gaseous Al(NMe2)3 by ωB97M-V//r2SCAN+rVV10 (remark: only r2SCAN+rVV10 has a lab check's verdict) -> energy change on forming the dimer from two monomers, per dimer -2.14 eV
otherwise hydrogen-covered AlN(0001) surface, reaction GaCH3(g) + NH2* → NH(GaH(CH3))* (insertion in a surface bond) at a surface Al atom, 3/4 ML H, with an H-terminated Al neighbour, 1.00 nm² supercell by transition-state theory on HSE06-D3(BJ)//r2SCAN+rVV10 (remark: not checked against measurements; a higher saddle may lie on the way; the surface rearranged as it relaxed) -> log10 of the reaction rate per free site in s⁻¹ from the gas at 1 Torr and 1100 °C 2.0, log10 of the reaction rate per free site in s⁻¹ from the gas at 1 Torr and 1350 °C 2.2, log10 of the reaction rate per free site in s⁻¹ from the gas at 1 Torr and 1600 °C 2.3
ZrSiO₄ (zirconium silicate) [#141], As on the O site by r2SCAN meta-GGA -> number of unpaired electrons in the +5 charge state 0.0, number of unpaired electrons in the +3 charge state 0.0, number of unpaired electrons in the +1 charge state 0.0, number of unpaired electrons in the 0 charge state 1, number of unpaired electrons in the -1 charge state 0.0, m_loc(As), q = 0, PAW-sphere projection 0.39 μB
H-covered Si(100)-p(2×1) with all dimers doubly occupied (one H per dimer Si), C atom (in C11H21O2; bonded to 2 C and O) of reacted 2,2,6,6-tetramethyl-3,5-heptanedione (enol) (turned into C11H21O2 (with H from the slab, on Si)), areal coverage of 0.42 per square nanometer by HSE06 ΔSCF on r2SCAN+rVV10 geometries (remark: not checked against measurements; other products may be lower) -> core-level C 1s binding-energy shift (relative to C bonded to O and 2 C in gaseous Hthd, 1.32, 1.37 and 1.51 Å from its heavy neighbours) -1.82 eV
gaseous InOBr⁺, doublet, rearranged, cation of: bromooxoindium by ωB97X-D3(BJ) -> In Hirshfeld charge 0.79 e, O Hirshfeld charge -0.21 e, Br Hirshfeld charge 0.42 e, integrated spin density on the In atom (Hirshfeld partitioning) 0.01, integrated spin density on the O atom (Hirshfeld partitioning) 0.52, integrated spin density on the Br atom (Hirshfeld partitioning) 0.47
monoclinic HfO₂(001) ALD starting surface with 7.6 bridging hydroxyls (OH) per nm², reaction O-H* + TaCl5 → O-TaCl4* + HCl (first ligand exchange), 1.06 nm² supercell by r2SCAN+rVV10 (remark: other bonds change too) -> ZPE(separated products) − ZPE(separated reactants) -0.09 eV
wurtzite zinc oxide [#186], Ag on the Zn site, N↑ − N↓ equivalent to 2 μB at q = +1 and 1 μB at q = 0 by HISS (remark: such barriers missed their lab check, and real ones can be far lower) -> Marcus barrier for conduction-band electron capture by the +1 charge state 2.00 eV, E_b,p (classical, CC diagram, q = 0 before capture) 0.01 eV, Marcus-theory energy barrier to hole capture, initial charge 0 0.01 eV
aqueous equilibrium [NbO(OH)4(H2O)]⁻ + C3H4O4 ⇌ [NbO(C3H2O4)(OH)2(H2O)]⁻ + 2 H2O, ligand, in any protonation state: malonate by LC-ωPBE-D3(BJ)/SMD//B3LYP-D4 with no outer waters (remark: not checked against measurements, and ωB97M-V/SMD's mean absolute error on binding constants is 8.1 log units) -> common logarithm of the reaction equilibrium constant at 25 °C 14.0
sinoite (disilicon dinitride oxide), vacancy–H defect pair (Vac_Si–Hᵢ), charge -2, spin 1/2, about C1 symmetry, nucleus: O with 2 Si at 1.62 to 1.63 Å, 2.7 Å from the atom with the most spin by HSE06 hybrid DFT -> ¹⁷O HFC principal value A_ii (lowest in magnitude) -0.59 MHz, principal component of A(¹⁷O) with the second-largest magnitude -0.87 MHz, ¹⁷O principal hyperfine coupling constant (largest in magnitude) -6.29 MHz, A_iso^core(¹⁷O) 1.15 MHz
monolayer PtSe2 on a polar monolayer of α-In2Se3-type Ga2Se3, 1×1 on 1×1 cells, the polar layer strained to fit, the polar layer's dipole towards PtSe2, which lies on its fourfold side by HSE06 on r2SCAN+rVV10 geometries (remark: not checked against measurements) -> VBM vs. upper vacuum level (at 0.28 of Γ→M) -5.205 eV, layer-resolved VBM weight (layer 1, numbered bottom to top) 100 %, layer-resolved VBM weight (layer 2, numbered bottom to top) 0.00 %, conduction band edge position E_c relative to the upper vacuum level, at 0.44 of the way from the zone center to M -4.145 eV, fraction of the CBM probability density in layer 1 from the bottom 3 %, fraction of the CBM probability density in layer 2 from the bottom 97 %
bixbyite indium oxide [#206], P on the O site, charge +1, C1 symmetry, local vibrational mode: the only one, mainly a stretch of O-P by RPBE at r2SCAN's lattice (remark: its lab check passed, but had no case like this) -> ω_harm 719 cm-1
gaseous SnH3(CF3), name: trihydrido(trifluoromethyl)tin by r2SCAN-D4//ωB97X-D3(BJ) (remark: not checked against measurements) -> ionization energy without geometry relaxation 10.89 eV, adiabatic ionization potential 9.66 eV, AEA 0.42 eV, vertical electron detachment energy of the anion 1.91 eV
sapphire (alumina), In on the Al site, charge +1, spin 1/2, about C1 symmetry, nucleus: O with 3 Al at 1.88 to 1.97 Å and 1 In at 2.16 Å, 2.71 Å from the atom with the most spin by r2SCAN on HSE06 geometries -> electric quadrupole interaction constant eQV_zz/h of O-17 2.61 MHz, local spin population from Voronoi analysis 0.024 electrons
CO₂ adsorbate on a clean MgO(100) substrate, molecular adsorption, coverage 0.71 nm⁻² by r2SCAN+rVV10 -> net charge of the adsorbed species by Bader partitioning -0.42 e, adsorption-induced change in vacuum level, ΔE_vac 0.79 eV
amorphous InGaZnO₄ quenched at 270 K/ps, In atom (bonded to 5 O; 2.57 Å from the defect) at interstitial H (charge -1; as H on metal; nearest metals In at 1.8 Å, In at 1.9 Å, In at 2.6 Å, Zn at 3.2 Å and In at 3.6 Å) by LAK on r2SCAN geometries (remark: such values missed their lab check, which had only other elements; a learned potential made the glass; usually not the lowest form at this charge) -> quadrupole coupling constant C_Q of ¹¹⁵In -249 MHz
zinc-blende aluminum arsenide, Gd on the Al site by DD-RSH-CAM -> closest gadolinium–arsenic distance, charge state +2 2.82 Å, off-center displacement of Gd (charge state +2) 1.04 Å, closest gadolinium–arsenic distance, charge state 0 2.72 Å, off-center displacement of Gd (charge state 0) 0.20 Å
H-transfer step from adsorbed CH₃CNHCH₂ to the Ir(111) surface, CH₃CNHCH₂* → CH₃CNHCH* + H* by optB88-vdW//rev-vdW-DF2 (remark: not checked against measurements) -> energy change of the surface reaction, each species adsorbed on its own -0.14 eV
reaction Ru(cymene)(tmm)* → Ru(cyclo[C(C(CH3)2)CHCHC(CH3)CHCH])(tmm)* + H* on Ru(0001) precovered with 5.0 H per nm², 1.59 nm² cell, cymene: p-cymene, tmm: trimethylenemethane by harmonic transition-state theory on rev-vdW-DF2 (remark: this method missed its lab check on clean surfaces' barriers; the search may have missed a lower arrangement of the layer; any barrier to entering the layer is left out; may be too fast, as any rise to the separated fragments isn't counted) -> log10 of the reactive sticking probability at 300 °C, assuming no blocking by the layer 0.0
interstitial F in a TiN(001)/a-HfO₂/TiN(001) stack with an excess of 5.2 O per nm², interface 1, 2.3 Å on the electrode side, density per area 8.6×10¹³ cm⁻² by LAK (remark: one site in one model; the defect moves or rebonds away from this site; only metastable here; includes a wider rearrangement of the stack; another form of the defect shifts it differently; only its sign was checked against measurements) -> electron injection barrier shift (positive = EWF increase) -0.20 eV
I loss from SiCl₂I* to give SiCl₂* and I* on the Si-terminated (101̄1) facet of hexagonal-phase MoSi₂ by optB88-vdW//rev-vdW-DF2 (remark: the same calculation in rev-vdW-DF2 missed its lab check; the surface itself rearranges) -> intrinsic activation energy of the surface step, from the adsorbed reactant 0.12 eV
acid-hydrolytic rupture of the Si–N linkage of Si(NH₂)₂(OH)-NHSiH₃ (a molecular model of silicon nitride) by H₃O⁺ in aqueous media, no further explicit waters, etchant at 1 mol/L, associative path by PBE0-D3(BJ)/SMD//B3LYP-D4 (remark: this method missed its lab check; probably overstates the barrier, as another protonated group would leave first; with so few waters the separated reactants lie too high, so the etchant seems too reactive; ωB97M-V's Si-N barriers are far below those from measured etch rates) -> ΔG‡ at 25 °C (maximum rise in G from the reactants or any prior minimum) 114.0 kJ/mol, decadic logarithm of the Eyring–Polanyi rate per bond in s⁻¹ at 25 °C with etchant at 1 mol dm⁻³ -7.2
Hf2Zn [I4/mmm] by RPBE -> lattice parameter along the a axis 3.274 Å, cell length c 11.429 Å; vs experimental value: a = 3.25, c = 11.21 Å (MoSi2 type)
F-43m InAs containing 6.6×10²⁰ cm⁻³ of Se_As defects (3.7% of As sites), regular array of uncharged dopant atoms, r2SCAN+rVV10-optimized cell of the undoped host, spin-orbit effects omitted by r2SCAN meta-GGA (remark: the same calculation in HSE06 missed its lab check; the sampled k-points may miss some valleys) -> E_F − E_V 1.460 eV, upward shift of the absorption onset energy 1.436 eV, electron optical effective mass 0.242 m0, unscreened plasma energy ħω_p 1.94 eV
the gas-phase reaction Hf(NMe2)3(acac) → Hf(NMe2)2(acac) + NMe2, acac: acetylacetonato by ωB97M-V//PBE0-D3(BJ) (remark: not checked against measurements) -> ΔH_diss(298 K) of the bond 317.7 kJ/mol, reaction Gibbs energy, Δ_rG, at T = 298 K and p = 1 bar 258 kJ/mol, reaction Gibbs energy, Δ_rG, at T = 500 K and p = 1 bar 216 kJ/mol, reaction Gibbs energy, Δ_rG, at T = 700 K and p = 1 bar 176 kJ/mol
anatase TiO2 with 2 Er for Ti and 1 O vacancy in 8 formula units, lowest arrangement found, stress-free, space group P1 by r2SCAN+rVV10 (remark: not checked against measurements; the anatase cell is probably only metastable; the anatase cell is partly reconstructed) -> shortest unit-cell edge 3.561 Å, intermediate lattice parameter 3.740 Å, largest lattice constant 10.590 Å, unit-cell volume per formula unit (V/Z) 35.11 Å3, maximum displacement from an ideal lattice site 1.57 Å
HfO₂:Ti (Pca2₁, Ti on 12.5% of cation sites), (001) film, ε_xx = ε_yy = -2%, single SQS cell (Hf₂₈Ti₄O₆₄) by r2SCAN+rVV10 -> ρ 10.192 g/cc, effective polar phonon wavenumber 319 cm-1
(100) 180° domain wall decorated with a barium vacancy in tetragonal BaTiO₃, film lattice parameters a and b pinned to SrTiO₃, defect charge -2, on site (0, 0, 0) of the non-polar prototype cell, one defect in every 65 Å² of wall plane, wall held planar throughout its motion by HSE06 on r2SCAN+rVV10 geometries (remark: not checked against measurements; uncorrected for its images' field, which can attract the wall; may not be converged with the cell's length) -> E_a for the wall step through the defect, easier direction 0.488 eV, E_b (wall step through the defect, harder direction) 0.507 eV, largest overall uphill energy for the domain wall to get past the defect, easier of the two directions 0.507 eV, ΔE_barrier for the DW to pass the defect, overall, harder direction 0.507 eV
Cu(111) (clean surface), tetrakis(dimethylamido)hafnium adsorbed on a full inhibitor layer of hexafluoroacetylacetone (enol) (bound by Hhfac → C5HO2F6* + ½ H2; 2.7 per nm²), surface cell area 1.48 nm² by transition-state theory on optB88-vdW//r2SCAN+rVV10 (remark: not checked against measurements; with estimated vibrations) -> lg(k_des/s⁻¹), molecular desorption, T = 150 °C 10.6, lg(k_des/s⁻¹), molecular desorption, T = 250 °C 12.2
CHCHCCHCHC adsorbed on Ni(111) by rev-vdW-DF2 -> nearest-neighbour C_ads–Ni_surf distance 1.81 Å, maximum C-C bond length within the adsorbate 1.45 Å
CH₃CH₂CH₂CH₂ on Al-terminated RuAl(100) by rev-vdW-DF2 (remark: this method missed its lab check) -> formation energy ΔE_f with respect to gaseous CH₄ and H₂ 1.87 eV
PbTiO₃ with the perovskite structure, (001) film at +3% biaxial strain, space group Pmc21, pseudocubic axes a ≤ b, single domain at 0 K and fixed strain by r2SCAN+rVV10 with PBEsol's Born charges and ε∞ (remark: this method missed its lab check; functionals give different space groups; the cell is polar, so this may be a frozen ferroelectric's response) -> smallest principal component of the static permittivity tensor 27.4, intermediate principal value of the static permittivity tensor 90.6, largest eigenvalue of the static dielectric tensor 190
reaction NiCp2(g) + 3 SiH2I2(g) → NiSi2(s) + SiI2(g) + 5 C2H2(g) + 2 H2(g) + 2 HI(g) + 2 I(g) by optB88-vdW//rev-vdW-DF2 (remark: this method missed its lab check, putting depositions too far uphill) -> ZPE-uncorrected reaction energy (electronic energies only) 14.29 eV, reaction free energy at 200 °C with each gas at 1 bar 8.41 eV, reaction free energy at 300 °C with each gas at 1 bar 7.31 eV, reaction free energy at 400 °C with each gas at 1 bar 6.20 eV